Crystal & Symmetry & Case & Method & Remark & Result & expt. \\
\hline
GaAl3N4 & R3m & +2% biaxial strain in the (0001) plane & PBEsol on HSE06 bands+SOC & - & electron mobility at 300 K (mean over directions) 547.1 cm²/(V s); electron mobility at 300 K (in the strained plane, on average) 570.5 cm²/(V s); electron mobility at 300 K (normal to the strained plane) 500.3 cm²/(V s); hole mobility at 300 K (mean over directions) 25.22 cm²/(V s); hole mobility at 300 K (in the strained plane, on average) 37.47 cm²/(V s); hole mobility at 300 K (normal to the strained plane) 0.711 cm²/(V s) & Al0.75Ga0.25N (alloy, P63mc): electron mobility 26 cm²/(V s) (film, 5.6e+18 carriers per cm³, n-type, Si-doped) \\
TaAlMg$_2$O$_6$ & Fm$\bar{3}$m & - & PBEsol & doubtful & hole mass (harmonic mean over directions) 1.399 m_e & - \\
Al$_3$PtHf$_3$Si$_2$ & P$\bar{6}$2m & - & HSE06 & - & calculated band gap 0.00 eV & - \\
Sc4GaAl3N8 & R3m & - & r²SCAN & - & formation energy -1.58 eV per atom & - \\
Ga$_2$In$_2$AsP$_3$ & P3m1 & - & PET-OMAD-S (machine-learned potential) & - & volume 23.4 Å³ per atom & - \\
SrPdO3 & P63mc & - & r²SCAN & - & mean electron effective mass 1.74 electron masses & - \\
SrAgSeCl & P4/nmm & - & r²SCAN & - & lowest optical phonon at the zone centre (negative if imaginary) 35.04 cm⁻¹; mean electronic relative permittivity 5.476; long-wavelength refractive index (mean over directions) 2.340 & - \\
CdPb$_4$Se$_5$ & I4/m & - & r²SCAN & - & highest zone-centre vibration of the computed cell 142.2 cm⁻¹ & - \\